At the r²SCAN level, an O atom (neighbours Zn at 1.96 Å (which has 4 O), Zn at 1.98 Å (4 O), In at 2.17 Å (5 O), In at 2.35 Å (6 O); 2.43 Å from the defect) at interstitial H (charge -1; as H on metal; nearest metals Zn at 1.6 Å, In at 1.9 Å, Zn at 2.4 Å, Zn at 2.7 Å and In at 2.8 Å) in a-In-Zn-O (cation ratio In:Zn = 1:1) (remark: such values missed their lab check; a learned potential made the glass; usually not the lowest form at this charge) shows a quadrupole coupling C_Q of ¹⁷O of 2.96 MHz and a field-gradient asymmetry η of 0.65.
At the HSE06 on r2SCAN geometries level, an O atom (bonded to 1 In and 2 Ga at 1.79 to 2.08 Å) in amorphous InGaZnO4 of low density (4.75 g/cm³) (defect-free, quenched sample 4) (remark: such values missed their lab check; a learned potential made the glass) shows a quadrupole coupling C_Q of ¹⁷O of 5.78 MHz.
At the HSE06 on r2SCAN geometries level, an O atom (bonded to 1 In, 1 Ga and 2 Zn at 1.89 to 2.32 Å) in amorphous oxide with a metal composition of In:Ga:Zn = 1:1:2 (pristine structure from quench run 4) (remark: such values missed their lab check; a learned potential made the glass) shows a quadrupole coupling C_Q of ¹⁷O of 2.88 MHz.
At the LAK on r2SCAN geometries level, an O atom (bonded to 3 In and 1 Zn at 1.93 to 2.49 Å) in amorphous oxide with a metal composition of In:Ga:Zn = 4:1:1 (pristine structure from quench run 4) (remark: such values missed their lab check; a learned potential made the glass) shows a quadrupole coupling C_Q of ¹⁷O of 1.33 MHz.
At the r²SCAN level, an O atom (bonded to 3 Ga at 1.88 to 1.99 Å) in amorphous Ga2O3 (defect-free, quenched sample 4) (remark: such values missed their lab check; a learned potential made the glass) shows a quadrupole coupling C_Q of ¹⁷O of -5.31 MHz and a field-gradient asymmetry η of 0.63.
According to LAK on r2SCAN geometries, an O atom (bonded to 3 In and 1 Ga; 3.48 Å from the defect) at interstitial H (charge -1; as H on metal; nearest metals In at 1.8 Å, In at 2.7 Å, In at 2.7 Å, In at 3.1 Å and In at 3.1 Å) in amorphous oxide with a metal composition of In:Ga:Zn = 10:1:1 (remark: such values missed their lab check; a learned potential made the glass; usually not the lowest form at this charge) has a quadrupole coupling C_Q of ¹⁷O of 1.11 MHz.
According to HSE06 on r2SCAN geometries, an O atom (neighbours Zn at 1.90 Å (which has 4 O), Zn at 1.93 Å (4 O), In at 2.04 Å (4 O); 2.77 Å from the defect) at an O vacancy holding two H (charge 0; as two H on metals; the missing O was bonded to 3 In; nearest metals In at 2.0 Å, In at 2.3 Å, In at 2.8 Å, Zn at 3.5 Å and Zn at 3.6 Å) in a-In-Zn-O (cation ratio In:Zn = 1:5) (remark: such values missed their lab check; a learned potential made the glass) has a quadrupole coupling C_Q of ¹⁷O of 5.01 MHz and a field-gradient asymmetry η of 0.30.
According to r²SCAN, an O atom (bonded to 1 In, 1 Ga and 1 Zn; 2.59 Å from the defect) at an O vacancy (charge 0; the missing O was bonded to 3 In and 1 Ga; nearest metals Ga at 1.7 Å, In at 2.2 Å, In at 2.5 Å, In at 2.6 Å and Zn at 3.1 Å) in amorphous oxide with a metal composition of In:Ga:Zn = 1:3:2 (remark: such values missed their lab check; a learned potential made the glass) has a quadrupole coupling C_Q of ¹⁷O of 5.61 MHz and a field-gradient asymmetry η of 0.13.
At the r²SCAN level, an O atom (bonded to 1 In, 1 Ga and 1 Zn; to 2 In, 1 Ga and 1 Zn without the defect; 3.18 Å from the defect) at an O vacancy holding one H (charge +1; as H on metal; the missing O was bonded to 3 In and 1 Zn; nearest metals Zn at 1.9 Å, In at 2.2 Å, In at 2.4 Å, In at 2.6 Å and In at 3.5 Å) in amorphous oxide with a metal composition of In:Ga:Zn = 2:1:1 (remark: such values missed their lab check; a learned potential made the glass) shows a quadrupole coupling C_Q of ¹⁷O of 4.16 MHz and a field-gradient asymmetry η of 0.56.
At the r²SCAN level, an O atom (bonded to 4 Zn; 2.77 Å from the defect) at interstitial H (charge -1; as H on metal; nearest metals Zn at 1.7 Å, In at 2.0 Å, In at 2.8 Å, In at 3.0 Å and Zn at 3.1 Å) in amorphous oxide with a metal composition of In:Ga:Zn = 5:1:6 (remark: such values missed their lab check; a learned potential made the glass; usually not the lowest form at this charge; the sign means little, as η is near 1) shows a quadrupole coupling C_Q of ¹⁷O of 1.71 MHz and a field-gradient asymmetry η of 0.96.
According to LAK on r2SCAN geometries, an O atom (bonded to 3 In and 1 Ga; to 1 In, 1 Ga and 1 Zn without the defect; 2.55 Å from the defect) at interstitial H (charge -1; as H on metal; nearest metals Zn at 1.6 Å, Ga at 1.8 Å, In at 3.0 Å, Zn at 3.5 Å and In at 3.5 Å) in amorphous oxide with a metal composition of In:Ga:Zn = 2:1:2 (remark: such values missed their lab check; a learned potential made the glass; usually not the lowest form at this charge; includes a lasting rearrangement of the glass) has a quadrupole coupling C_Q of ¹⁷O of -2.84 MHz.
According to r²SCAN, an O atom (bonded to 1 Ga and 2 Zn; 2.48 Å from the defect) at interstitial H (charge +1; as a hydroxyl; nearest metals Zn at 2.3 Å, Zn at 2.4 Å, Zn at 2.5 Å, Zn at 2.8 Å and Zn at 3.2 Å) in a-Ga-Zn-O (cation ratio Ga:Zn = 1:1) (remark: such values missed their lab check; a learned potential made the glass) has a quadrupole coupling C_Q of ¹⁷O of 4.21 MHz and a field-gradient asymmetry η of 0.42.
According to LAK on r2SCAN geometries, an O atom (bonded to 1 Ga and 2 Zn; to 1 In, 1 Ga and 2 Zn without the defect; 2.67 Å from the defect) at an O vacancy (charge +2; the missing O was bonded to 1 In, 1 Ga and 1 Zn; nearest metals In at 2.2 Å, Zn at 2.3 Å, Ga at 2.8 Å, Zn at 3.1 Å and Zn at 3.4 Å) in amorphous In-Ga-Zn oxide (In:Ga:Zn = 1:1:4) (remark: such values missed their lab check; a learned potential made the glass) has a quadrupole coupling C_Q of ¹⁷O of 4.11 MHz.